{"compound": "HfZr2S3Te3", "space_group": "Cm", "method": "rev-vdW-DF2", "ΔEf [eV/atom]": -1.28}